Calculated properties

Compound, Space group, System, Theory, Remark, Result
bare β-Si3N4 (0001) surface, -, "surface Si atom (bonded to 3 N and H; 0.3 Å below the adsorbate-free surface's top heavy atom) beside intact adsorbed Si2H6, θ = 0.67 nm⁻²", HSE06 ΔSCF on r2SCAN+rVV10 geometries, "its lab check passed, but had no case like this; the surface is metastable, as it has a lower form; at best metastable, as a reacted form is lower", "Si 2p3/2 core-level binding energy (CLBE, from the surface's pre-adsorption vacuum level, aligned to one measured peak) 107.03 eV; Si 2p3/2 CLS relative to the substrate component 0.22 eV"
grain-boundary diffusion of Pd along the Σ11 (113)[1-10] symmetric tilt boundary of fcc Cu, -, -, DFT-PBEsol, the same calculation in r2SCAN missed its lab check, migration energy of the Pd–vacancy pair on Cu sites along [1-10] 0.47 eV; migration energy of the Pd–vacancy pair on Cu sites along [33-2] 0.93 eV
a-GaZnO (Ga:Zn = 2:1), -, "Zn atom (bonded to 4 O at 1.94 to 2.10 Å), defect-free, melt-quenched sample 5", DFT-r2SCAN, such values missed their lab check; a learned potential made the glass, ⁶⁷Zn quadrupole coupling C_Q (eQV_zz/h) 34.1 MHz; electric field gradient asymmetry parameter 0.46
o-hafnium(IV) oxide, No. 29, "Sc_{Hf}-C_{O} associate, charge 0, spin 1/2, on the O site with 3 Hf at a mean 2.10 Å, about C1 symmetry, nucleus: C with 1 O at 1.42 Å, 1 Sc at 2.21 Å and 3 Hf at 2.21 to 2.75 Å, part of the defect and with the most spin", DFT-HSE06, this charge is never the stable one; the electron may be partly the host's own, isotropic HFCC for ¹³C 37.7 MHz; ¹³C anisotropic hyperfine parameter b (A∥ = a + 2b) 56.7 MHz; Voronoi spin population of the atom 0.621 electrons; Ns↑ − Ns↓ in the atom's PAW sphere 0.016 electrons; PAW-sphere p spin population of the atom 0.301 electrons
a-InGaO (In:Ga = 2:1), -, "O atom (bonded to 1 In and 2 Ga; to 2 In and 2 Ga without the defect; 2.52 Å from the defect) at an O vacancy (charge +2; the missing O was bonded to 3 Ga; nearest metals Ga at 2.2 Å, Ga at 2.5 Å, Ga at 2.6 Å, Ga at 2.8 Å and Ga at 3.1 Å)", DFT-r2SCAN, such values missed their lab check; a learned potential made the glass; the structure isn't a minimum in HSE06, C_Q(¹⁷O) 5.20 MHz; electric field gradient asymmetry parameter 0.44
protonolysis reaction WO(OH)3Cl(g) + H2O(g) → WO(OH)4(g) + HCl(g), -, -, PBE0-D3(BJ)//ωB97X-D3(BJ), the same calculation in ωB97M-V missed its lab check on transition metals' reaction enthalpies, enthalpy of reaction at 298 K 28.1 kJ mol⁻¹
(-111) face of monoclinic-phase ZrO2 hydroxylated to 2.3 terminal and 2.3 bridging OH nm⁻² with 2.3 coadsorbed H2O nm⁻², -, "N atom (in C9H24HfN3; bonded to 2 C and Hf, and to Zr of the surface) of the adsorbed product of the step O-H* + Hf(NEtMe)4 → O-Hf(NEtMe)3* + HNEtMe, θ = 0.75 nm⁻²", PBEsol ΔSCF on r2SCAN+rVV10 geometries, "its lab check passed, but had no case like this; the product may have lower forms", "N 1s core-level binding energy (CLBE, from the surface's pre-adsorption vacuum level, aligned to one measured peak) 402.64 eV"
gaseous PEt, -, name: ethylphosphorus, binary-encounter-Bethe (BEB) theory on Hartree-Fock orbitals with an ωB97M-V threshold, this method missed its lab check, peak total electron-impact ionisation cross-section 9.45 Å²
Ge(111):H with one H per top Ge, -, "etch step (*Ge)GeH2Cl + H(g) → *Ge• + GeH3Cl(g) (H• breaking the last Ge-Ge back bond), surface area of 1.25 nm² per cell", r2SCAN+rVV10, not checked against measurements, "pre-reaction adsorption energy, negative for a bound state -0.05 eV; overall reaction energy, separated reactants to separated products -0.95 eV; energy of reaction from the isolated reactants to the adsorbed products, without desorption -1.22 eV; E_des of the gaseous product 0.26 eV"
tetragonal tungsten silicide, No. 139, "dissolved Ca, rich limits from the elemental reference phases or the onset of spontaneous vacancy formation, neglecting secondary compound phases", DFT-r2SCAN, this method missed its lab check; may not be converged with the cell's size; this route is in doubt, "Q (V_Si mechanism, equilibrium, W-rich, from the most stable site) 2.07 eV; equilibrium Ea for Si-vacancy-assisted diffusion from the ground-state site, Si-rich 3.24 eV"
C, Fd-3m, "Na on C's site, net spin 0 μB at charge +1 and 1 μB at charge 0, in a metastable form at charge 0", HISS, the spin is unsure; may be a broken-symmetry spin state; such values missed their lab check, luminescence band width at 0 K for capture of an electron by the defect with charge +1 0.10 eV; photoluminescence linewidth at 0 K for recombination of a valence-band hole with the defect in charge state 0 0.24 eV
"1.56 at.% V-substituted Si (Fd-3m, impurity density 7.7×10²⁰ cm⁻³)", -, "without spin-orbit coupling, periodic arrangement of neutral dopant atoms, undoped bulk r2SCAN cell dimensions", LAK on r2SCAN geometries, not checked against measurements, doping-induced valence band edge shift (aligned at the host cores) -0.109 eV; fraction of spectral weight preserved at the valence band edge 88 %; proportion of the VBM wavefunction residing on V 12 %; VBM exchange splitting ΔEex (minority − majority) 0.070 eV
non-crystalline In–Ga–Zn oxide with [In]:[Ga]:[Zn] = 10:1:1, -, "In atom (bonded to 6 O; 2.76 Å from the defect) at interstitial H (charge -1; as a hydroxyl; nearest metals In at 2.6 Å, In at 2.6 Å, In at 2.7 Å, In at 2.8 Å and In at 3.1 Å)", DFT-r2SCAN, "such values missed their lab check, which had only other elements; a learned potential made the glass; it may ionize in a larger cell; metals trap two of the electrons, and in HSE06 such forms are almost never as stable as charge +1", ¹¹⁵In nuclear quadrupole coupling constant (C_Q) -104 MHz; electric field gradient asymmetry parameter 0.88
•Si≡N3 defect near the interface of Si3N4 on polar-face Al0.25Ga0.75N, -, "5.1 Å into the amorphous Si3N4 from interface 2, the N face, (000-1), of Al0.25Ga0.75N against Si3N4, total charge 0, reaction: Si• + NH3 → Si-NH2 + H", DFT-r2SCAN, one path at one site in one model; the bonds that change differ from those named; not checked against measurements, energy at the top of the minimum-energy path relative to the unreacted neutral dangling bond and isolated NH3 0.80 eV; relative energy of the final state (zero: separated neutral dangling bond and NH3 gas molecule) 0.59 eV
AlH(CH3) adsorbed on the Al-terminated RuAl(100) surface pre-covered by 5.6 Cl nm⁻², -, in-plane cell area 1.07 nm², RPBE//rev-vdW-DF2, the same calculation in rev-vdW-DF2 missed its lab check on clean surfaces; the search may have missed a lower arrangement of the layer, "reaction energy for formation from Al(s) and CH4(g) -0.07 eV; E_ads − E_ads(clean surface), positive if weaker -0.61 eV"
V_Si defect in the near-interface region of SiO2-on-Si0.75Ge0.25(110) with Si0.75Ge0.25 pseudomorphically strained to Si, -, "2.9 Å deep in Si0.75Ge0.25, measured from interface 1", DFT-r2SCAN, one site in one model; a metastable level in HSE06; the carrier is trapped on other atoms nearby; the same calculation in HSE06 missed its lab check, (-1/-2) charge transition level above the VBM of Si0.75Ge0.25 0.45 eV
a single Mg adatom at a B step (with a triangular microfacet) of Ru(0001), -, -, RPBE, the same calculation in r2SCAN+rVV10 missed its lab check on barriers, "hop barrier on the terrace at the top of the step 0.064 eV; migration barrier along the step bottom, by hopping 0.260 eV; energy barrier for an adatom at the upper step edge to hop down to the lower terrace 0.557 eV; excess energy of the hop-down transition state over the terrace-hop transition state 0.617 eV"
moly disulfide, -, "recoiling Mo atom, 2H phase, S coordination 6, 150 atoms, 0 K, r2SCAN+rVV10 a and c, Miller-Bravais recoil direction [1 -0.71 -0.29 -0.73], 24° from the nearest bond, impact parameter 1.0 Å relative to the S atom 2.2 Å ahead, one trajectory, recoil energy 20.6 eV", RPBE on r2SCAN geometries, not checked against measurements, excess potential energy ΔE_pot over the pristine lattice at the trajectory's highest-energy snapshot 16.24 eV
CO on AlN(10-10) with every top Al capped by one OH and every top N capped by one H, -, "adsorbed without dissociation, 1.08/nm²", HSE06-D3//r2SCAN+rVV10, "not checked against measurements; the surface is metastable, as it has a lower form", binding energy to the surface (negative if bound) -0.21 eV
SiHBr3 adsorbed on Si-terminated ZrSi2(021) (axes c < a < b), -, -, detailed balance with unit sticking on r2SCAN+rVV10//rev-vdW-DF2, the same calculation in rev-vdW-DF2 missed its lab check on binding energies, lg(k_des/s⁻¹) at T = 200 °C 12.0; lg(k_des/s⁻¹) at T = 300 °C 12.7; lg(k_des/s⁻¹) at T = 400 °C 13.2
"wet cleavage of the Si-O bond of Si(CH2CH2CF3)(OH)2-OSiH3 by water, no added acid or base (cluster model of a low-k film or silane monolayer)", -, "3 additional explicit water molecules, pure water, associative mechanism", r2SCAN-D4/SMD//B3LYP-D4, this method missed its lab check, Gibbs free energy of the reactant complex relative to the separated reactants at 25 °C 5.7 kJ mol⁻¹; Gibbs free energy change for forming the intermediate adduct from the separated reactants at 25 °C 89.8 kJ mol⁻¹; free energy of the product complex with respect to the isolated reactants at 25 °C 21.1 kJ mol⁻¹
a Si dangling bond (backed by three Si) near the interface of Al2O3 on Si(001), -, "0.5 Å into the Si from interface 2, the lower (001) face of Si against Al2O3, total charge +1, reaction: Si-H → bare Si + H in a nearby bond", r2SCAN + transition-state theory with a kT/h prefactor, one path at one site in one model; the same calculation in HSE06 missed its lab check, "log10 k_−1 (k_−1 in s⁻¹, reverse step, ZPE-corrected) at 125 °C 5.5; log10 k_−1 (k_−1 in s⁻¹, reverse step, ZPE-corrected) at 400 °C 8.8"
CaSi, Cmcm, "interstitial O next to a vacancy of Ca, in a hole beside the vacant site", RPBE + defect scattering theory, not checked against measurements, "average residual resistivity per at.% over crystal directions, dilute limit 55.7 μΩ cm per at.%"
diamond cubic elemental silicon, No. 227, "Co_{i}-Sn_{Si} associate, charge +1, spin 1, about C2v symmetry, nucleus: Sn with 4 Si at 2.52 to 2.57 Å and 1 Co at 2.85 Å, part of the defect, 2.85 Å from the atom with the most spin", DD-PBE0 on HSE06 geometries, "rough, as it's sensitive to the k-mesh; the isotropic part lacks core polarization", a_iso(¹¹⁹Sn) -37.0 MHz; anisotropic ¹¹⁹Sn hyperfine coupling constant b (A∥ = a + 2b) -0.45 MHz
H-free amorphous silicon oxycarbide with 9 at.% C (Si42C10O64 model), -, "reaction Si-O + H2S → Si-SH + H-O of one molecule with one Si-O bond, representative 1.66 Å Si–O bond in the empty glass, attacked Si with 3 O + 1 C, leaving O with 2 Si at 129° to the bond", r2SCAN+rVV10, the glass is a bond-switching model, Bader charge on Si at the site of attack 3.14 e; QTAIM charge of the leaving O atom -1.63 e
cubic aluminium arsenide, -, "Ta_{Al}, charge state +2, free-carrier scattering neglected", HSE06 (partly with r2SCAN force constants) + T-matrix and Boltzmann transport, "the same calculation in r2SCAN missed its lab check on dopants that give free carriers; the defect's scattering is probably a little low; from a small supercell, whose images affect the defect strongly", "300 K lattice thermal conductivity at a defect density of 1E17 cm-3 99.2 W m-1 K-1; phonon thermal conductivity at 300 K and a defect density of 1 × 10¹⁸ cm⁻³ 92.4 W m-1 K-1; κph (T = 300 K, n_def = 1 × 10¹⁹ cm⁻³) 63.5 W m-1 K-1; phononic thermal conductivity at 300 K with 1 × 10²⁰ defects per cubic centimeter 24.9 W m-1 K-1; lattice part of the thermal conductivity at 300 K with 1 × 10²¹ defects per cm³ 7.87 W m-1 K-1"
β-gallium sesquioxide, -, "Zn_{Ga}-Fe_{Ga} associate, charge state -1, total spin 5/2, Ga sites with CN = 4 (avg. Ga–O 1.84 Å) and CN = 6 (avg. 2.00 Å), point group ≈ C1", DD-PBE0 on HSE06 geometries, -, total spin population on the Fe atoms 4.30 electrons; total spin population on the Ga atoms 0.03 electrons; total spin population on the O atoms 0.66 electrons; total spin population on the Zn atoms 0.01 electrons
α-Al2O3 with a hydroxylated (1-102) facet carrying terminal OH at 4.1 nm⁻² and bridged OH at 4.1 nm⁻², -, "S atom (in C2H5S; bonded to C, and to Al of the surface; accepting 2 H bonds from O) of reacted EtSH (split into C2H5S (on Al) and H (on O)), θ = 0.82 nm⁻²", PBEsol ΔSCF on r2SCAN+rVV10 geometries, not checked against measurements; other products may be lower, S 2p3/2 core-level shift relative to S bonded to H and C in gas-phase ethanethiol -2.34 eV
InGaZnO4 (R3m) with Mn on 11.1% of the Zn sites (1.4×10²¹ cm⁻³), -, "crystal with Ga and Zn in separate layers, periodic array of neutral dopants, at the undoped r2SCAN lattice, no spin-orbit coupling", DFT-r2SCAN, not checked against measurements; the valence band edge is ill-defined, "computed lowest majority-spin in-gap impurity band centre, E − E_VBM 0.42 eV; computed lower edge of the lowest majority-spin in-gap impurity band relative to the VBM 0.40 eV; computed upper edge of the lowest majority-spin in-gap impurity band above the VBM 0.45 eV; occupancy f of the lowest majority-spin impurity band (IB) in the gap 100 %; percentage of the lowest majority-spin impurity band in the gap residing on Mn 73 %; projection onto Mn's neighbours of the lowest-lying spin-majority in-gap impurity band 15 %"
"OH/H-terminated Si0.5Ge0.5(100) (OH on Si and H on Ge of each dimer, alternating sides along the row)", -, "C atom (in CH3; bonded to 3 H, and to Si of the surface) of reacted AlMe3 (split into C2H7AlO (with OH from the slab, with no bond to the surface) and CH3 (on Si)), θ = 0.82 nm⁻²", HSE06 ΔSCF on r2SCAN+rVV10 geometries, "its lab check passed, but had no case like this; one random arrangement of the alloy; other products may be lower", "C 1s core-level binding energy (CLBE, from the surface's pre-adsorption vacuum level, aligned to one measured peak) 288.57 eV"
ordered Hf0.5Zr0.5O2, No. 7, "H_{i}-F_{O} associate, 1Hf+2Zr-coordinated O site (mean 2.11 Å), net spin polarization 0 μB in the +2 charge state and 1 μB in the +1 charge state", HSE06 + one-dimensional multiphonon theory, "one charge is never the lowest (negative U); the pair isn't bound at some charges; from an extrapolated curve; near or past the s-wave limit, so it only shows fast capture; such values missed their lab check badly, and real capture can be far faster", "direct non-radiative multiphonon capture cross-section for electrons at 300 K, defect initially in charge state +2 3e-13 cm²; direct non-radiative multiphonon capture cross-section for electrons at 150 K, defect initially in charge state +2 5.6e-13 cm²; direct non-radiative multiphonon capture cross-section for electrons at 450 K, defect initially in charge state +2 2.1e-13 cm²; electron trapping coefficient at 300 K via direct multiphonon emission, trap charge state +2 prior to capture 2.6e-06 cm³/s; local Arrhenius activation energy of the electron-capture cross-section σn at about 300 K, trap charge +2 before capture -0.02 eV"
Al(dmap) adsorbed on Al/Ni-terminated NiAl(110) precovered with 3.2 Al(CH3) per nm², -, "0.94 nm² cell, dmap: 1-dimethylamino-2-propoxide", rev-vdW-DF2, -, net QTAIM charge on the adsorbate 0.66 e; Δφ on adsorption -1.33 eV; highest adsorbate normal-mode frequency (harmonic approximation) 3049 cm^-1